Simulation summary

According to LAK on r²SCAN geometries, an In atom (bonded to 6 O at 2.10 to 2.38 Å) in amorphous In-Ga-O with In:Ga = 1:2 (non-defective cell, melt-quench realization 8) (remark: such values missed their lab check, which had only other elements; a learned potential made the glass) has a ¹¹⁵In quadrupolar coupling constant C_Q of 279 MHz.
According to HSE06 on r²SCAN geometries, an In atom (with a share of the trapped electrons; neighbours O at 2.15, 2.18, 2.33 and 2.50 Å; H at 2.40 Å; nearest metal Zn at 2.94 Å; 1.75 Å from the defect) at an O vacancy holding one H (charge -1; as H on metal; the missing O was bonded to 1 In and 3 Zn; nearest metals In at 1.7 Å, Zn at 1.9 Å, Zn at 2.0 Å, Zn at 2.2 Å and Zn at 3.1 Å) in amorphous In-Zn oxide (In:Zn = 1:3) (remark: such values missed their lab check, which had only other elements; a learned potential made the glass; it may ionize in a larger cell; metals trap two of the electrons, and in HSE06 such forms are almost never as stable as charge +1) has a ¹¹⁵In quadrupolar coupling constant C_Q of -302 MHz and an EFG tensor asymmetry of 0.52.
According to LAK on r²SCAN geometries, an In atom (bonded to 5 O at 2.05 to 2.36 Å) in amorphous In-Ga-Zn-O (In:Ga:Zn = 2:3:1) (non-defective cell, melt-quench realization 4) (remark: such values missed their lab check, which had only other elements; a learned potential made the glass) has a ¹¹⁵In quadrupolar coupling constant C_Q of 247 MHz.
At the r²SCAN level, an In atom (bonded to 5 O; 3.70 Å from the defect) at interstitial H (charge -1; as a hydroxyl; nearest metals Ga at 2.5 Å, In at 2.6 Å, In at 2.7 Å, Zn at 2.8 Å and In at 2.8 Å) in amorphous In-Ga-Zn-O (In:Ga:Zn = 3:1:1) (remark: such values missed their lab check, which had only other elements; a learned potential made the glass; it may ionize in a larger cell; metals trap two of the electrons, and in HSE06 such forms are almost never as stable as charge +1) shows a ¹¹⁵In quadrupolar coupling constant C_Q of 219 MHz and an EFG tensor asymmetry of 0.54.
At the HSE06 on r²SCAN geometries level, an In atom (bonded to 6 O; 3.96 Å from the defect) at interstitial H (charge +1; as a hydroxyl; nearest metals Zn at 2.5 Å, In at 2.6 Å, In at 2.6 Å, In at 3.3 Å and Zn at 3.4 Å) in amorphous In-Ga-Zn-O (In:Ga:Zn = 4:1:1) (remark: such values missed their lab check, which had only other elements; a learned potential made the glass) shows a ¹¹⁵In quadrupolar coupling constant C_Q of 188 MHz.
According to r²SCAN with semicore states, an In atom (bonded to 5 O at 2.01 to 2.35 Å) in amorphous In-Ga-Zn-O (In:Ga:Zn = 3:2:1) (non-defective cell, melt-quench realization 4) (remark: such values missed their lab check, which had only other elements; a learned potential made the glass) has a ¹¹⁵In quadrupolar coupling constant C_Q of 77 MHz.
At the LAK on r²SCAN geometries level, an In atom (bonded to 5 O; 3.62 Å from the defect) at an O vacancy (charge +2; the missing O was bonded to 1 Ga and 2 Zn; nearest metals Zn at 2.3 Å, Zn at 2.4 Å, Ga at 2.5 Å, Zn at 2.9 Å and Ga at 3.0 Å) in amorphous In-Ga-Zn-O (In:Ga:Zn = 1:3:6) (remark: such values missed their lab check, which had only other elements; a learned potential made the glass) shows a ¹¹⁵In quadrupolar coupling constant C_Q of 171 MHz.
At the r²SCAN level, an In atom (bonded to 5 O; to 7 O without the defect; 2.84 Å from the defect) at interstitial H (charge -1; as H on metal; nearest metals In at 1.9 Å, In at 2.1 Å, Ga at 2.3 Å, Ga at 2.6 Å and In at 2.8 Å) in amorphous In-Ga-Zn oxide (In:Ga:Zn = 10:1:1) (remark: such values missed their lab check, which had only other elements; a learned potential made the glass; usually not the lowest form at this charge) shows a ¹¹⁵In quadrupolar coupling constant C_Q of 210 MHz and an EFG tensor asymmetry of 0.51.
According to LAK on r²SCAN geometries, an In atom (bonded to 5 O and 1 H; to 6 O without the defect; 2.18 Å from the defect) at an O vacancy holding one H (charge +1; as H on metal; the missing O was bonded to 3 In and 1 Ga; nearest metals Ga at 2.0 Å, In at 2.1 Å, In at 2.2 Å, In at 2.4 Å and In at 3.6 Å) in amorphous In-Ga oxide (In:Ga = 3:1) (remark: such values missed their lab check, which had only other elements; a learned potential made the glass) has a ¹¹⁵In quadrupolar coupling constant C_Q of 219 MHz.
At the HSE06 on r²SCAN geometries level, an In atom (bonded to 6 O; to 5 O without the defect; 2.53 Å from the defect) at interstitial H (charge +1; as a hydroxyl; nearest metals In at 2.5 Å, In at 2.5 Å, In at 2.8 Å, In at 3.0 Å and In at 3.1 Å) in amorphous In-Ga oxide (In:Ga = 2:1) (remark: such values missed their lab check, which had only other elements; a learned potential made the glass) shows a ¹¹⁵In quadrupolar coupling constant C_Q of 297 MHz.
According to LAK on r²SCAN geometries, an In atom (bonded to 5 O at 2.06 to 2.24 Å) in amorphous In-Ga-Zn-O (In:Ga:Zn = 2:1:3) (non-defective cell, melt-quench realization 4) (remark: such values missed their lab check, which had only other elements; a learned potential made the glass) has a ¹¹⁵In quadrupolar coupling constant C_Q of -270 MHz.
At the r²SCAN level, an In atom (bonded to 5 O; 3.91 Å from the defect) at interstitial H (charge -1; as a hydroxyl; nearest metals Zn at 2.2 Å, In at 2.3 Å, In at 2.6 Å, In at 2.8 Å and In at 3.4 Å) in amorphous In-Zn oxide (In:Zn = 5:1) (remark: such values missed their lab check, which had only other elements; a learned potential made the glass; it may ionize in a larger cell; metals trap two of the electrons, and in HSE06 such forms are almost never as stable as charge +1) shows a ¹¹⁵In quadrupolar coupling constant C_Q of -136 MHz and an EFG tensor asymmetry of 0.47.
At the r²SCAN level, an In atom (bonded to 5 O; 3.83 Å from the defect) at an O vacancy holding one H (charge -1; as H on metal; the missing O was bonded to 4 In; nearest metals In at 2.0 Å, In at 2.1 Å, In at 2.3 Å, In at 2.4 Å and In at 3.8 Å) in amorphous In-Ga oxide (In:Ga = 1:1) (remark: such values missed their lab check, which had only other elements; a learned potential made the glass; it may ionize in a larger cell; metals trap two of the electrons, and in HSE06 such forms are almost never as stable as charge +1) shows a ¹¹⁵In quadrupolar coupling constant C_Q of -160 MHz and an EFG tensor asymmetry of 0.55.
According to LAK on r²SCAN geometries, an In atom (with a share of the trapped electrons; neighbours O at 2.18, 2.29, 2.35 and 2.51 Å; nearest metal Zn at 2.63 Å; 2.6 Å from the defect) at interstitial H (charge -1; as a hydroxyl; nearest metals Zn at 2.5 Å, In at 2.5 Å, Zn at 2.5 Å, In at 2.6 Å and Zn at 2.6 Å) in amorphous InGaZnO4 generated with a cooling rate of 3 K/ps (remark: such values missed their lab check, which had only other elements; a learned potential made the glass; it may ionize in a larger cell; metals trap two of the electrons, and in HSE06 such forms are almost never as stable as charge +1; includes a lasting rearrangement of the glass) has a ¹¹⁵In quadrupolar coupling constant C_Q of -365 MHz and an EFG tensor asymmetry of 0.50.
At the LAK on r²SCAN geometries level, an In atom (with a share of the trapped electrons; neighbours O at 2.08, 2.10, 2.13 and 2.30 Å; nearest metal In at 2.94 Å; 3.59 Å from the defect) at interstitial H (charge -1; as a hydroxyl; nearest metals Zn at 2.3 Å, Zn at 2.4 Å, In at 2.5 Å, Zn at 2.7 Å and Ga at 2.8 Å) in amorphous In-Ga-Zn oxide (In:Ga:Zn = 5:1:3) (remark: such values missed their lab check, which had only other elements; a learned potential made the glass; the structure isn't a minimum in HSE06; it may ionize in a larger cell; metals trap two of the electrons, and in HSE06 such forms are almost never as stable as charge +1; includes a lasting rearrangement of the glass; the sign means little, as η is near 1) shows a ¹¹⁵In quadrupolar coupling constant C_Q of 74 MHz and an EFG tensor asymmetry of 0.97.
At the HSE06 on r²SCAN geometries level, an In atom (bonded to 5 O; 3.72 Å from the defect) at an O vacancy holding two H (charge +2; as one H on metal and a hydroxyl; the missing O was bonded to 4 In; nearest metals In at 1.9 Å, In at 2.0 Å, In at 2.4 Å, In at 2.6 Å and In at 3.3 Å) in amorphous In-Zn oxide (In:Zn = 2:1) (remark: such values missed their lab check, which had only other elements; a learned potential made the glass; includes a lasting rearrangement of the glass) shows a ¹¹⁵In quadrupolar coupling constant C_Q of -183 MHz.
According to r²SCAN, an In atom (neighbours O at 2.06, 2.15, 2.18 and 2.32 Å; H at 1.81 Å; nearest metal Zn at 3.10 Å; 1.81 Å from the defect) at an O vacancy with one H 2.5 Å away (charge -1; as H on metal; the missing O was bonded to 3 In; the metals nearest to the vacant site are In at 1.9 Å, In at 2.2 Å, In at 2.4 Å, In at 2.5 Å and Ga at 3.6 Å) in amorphous In-Ga-Zn oxide (In:Ga:Zn = 5:1:6) (remark: such values missed their lab check, which had only other elements; a learned potential made the glass; it may ionize in a larger cell; metals trap two of the electrons, and in HSE06 such forms are almost never as stable as charge +1; includes a lasting rearrangement of the glass) has a ¹¹⁵In quadrupolar coupling constant C_Q of -188 MHz and an EFG tensor asymmetry of 0.89.
At the LAK on r²SCAN geometries level, an In atom (bonded to 4 O; to 5 O without the defect; 2.97 Å from the defect) at interstitial H (charge +1; as a hydroxyl; nearest metals Ga at 2.4 Å, Ga at 2.5 Å, Ga at 2.9 Å, In at 3.0 Å and Ga at 3.1 Å) in amorphous In-Ga-O with In:Ga = 1:5 (remark: such values missed their lab check, which had only other elements; a learned potential made the glass; includes a lasting rearrangement of the glass) shows a ¹¹⁵In quadrupolar coupling constant C_Q of 346 MHz.
According to LAK on r²SCAN geometries, an In atom (bonded to 5 O; to 6 O without the defect; 2.61 Å from the defect) at an O vacancy (charge 0; the missing O was bonded to 2 In and 2 Zn; nearest metals In at 1.7 Å, Zn at 2.1 Å, Zn at 2.4 Å, In at 2.6 Å and Zn at 3.2 Å) in amorphous In-Zn oxide (In:Zn = 1:2) (remark: such values missed their lab check, which had only other elements; a learned potential made the glass; it may ionize in a larger cell) has a ¹¹⁵In quadrupolar coupling constant C_Q of 277 MHz.
At the r²SCAN level, an In atom (bonded to 5 O; 3.47 Å from the defect) at an O vacancy with one H 2.0 Å away (charge -1; as H on metal; the missing O was bonded to 3 In; the metals nearest to the vacant site are In at 1.7 Å, In at 1.7 Å, In at 2.2 Å, Ga at 3.6 Å and Ga at 3.6 Å) in amorphous In-Ga-Zn oxide (In:Ga:Zn = 3:1:2) (remark: such values missed their lab check, which had only other elements; a learned potential made the glass; metals trap two of the electrons, and in HSE06 such forms are almost never as stable as charge +1) shows a ¹¹⁵In quadrupolar coupling constant C_Q of 166 MHz and an EFG tensor asymmetry of 0.12.
According to r²SCAN, an In atom (with a share of the trapped electrons; neighbours O at 2.07, 2.19 and 2.27 Å; nearest metal In at 3.05 Å; 4.07 Å from the defect) at interstitial H (charge -1; as a hydroxyl; nearest metals In at 2.6 Å, In at 2.7 Å, In at 2.8 Å, In at 2.8 Å and In at 2.9 Å) in amorphous In2O3 (a-In2O3) (remark: such values missed their lab check, which had only other elements; a learned potential made the glass; metals trap two of the electrons, and in HSE06 such forms are almost never as stable as charge +1; includes a lasting rearrangement of the glass) has a ¹¹⁵In quadrupolar coupling constant C_Q of -334 MHz and an EFG tensor asymmetry of 0.55.
According to HSE06 on r²SCAN geometries, an In atom (bonded to 5 O; 3.66 Å from the defect) at interstitial H (charge +1; as a hydroxyl; nearest metals Ga at 2.4 Å, Zn at 2.4 Å, Ga at 2.9 Å, Zn at 3.0 Å and In at 3.3 Å) in amorphous In-Ga-Zn-O (In:Ga:Zn = 2:1:2) (remark: such values missed their lab check, which had only other elements; a learned potential made the glass) has a ¹¹⁵In quadrupolar coupling constant C_Q of 131 MHz.
According to LAK on r²SCAN geometries, an In atom (bonded to 6 O; 3.63 Å from the defect) at an O vacancy with one H 2.4 Å away (charge -1; as H on metal; the missing O was bonded to 3 Ga; the metals nearest to the vacant site are Ga at 1.4 Å, Zn at 2.0 Å, Ga at 2.3 Å, Zn at 3.0 Å and Ga at 3.2 Å) in amorphous In-Ga-Zn oxide (In:Ga:Zn = 1:2:1) (remark: such values missed their lab check, which had only other elements; a learned potential made the glass; metals trap two of the electrons, and in HSE06 such forms are almost never as stable as charge +1; the sign means little, as η is near 1) has a ¹¹⁵In quadrupolar coupling constant C_Q of 192 MHz.
At the r²SCAN with semicore states level, an In atom (bonded to 6 O at 2.06 to 2.55 Å) in amorphous In-Zn-O with In:Zn = 1:5 (non-defective cell, melt-quench realization 3) (remark: such values missed their lab check, which had only other elements; a learned potential made the glass) shows a ¹¹⁵In quadrupolar coupling constant C_Q of 192 MHz.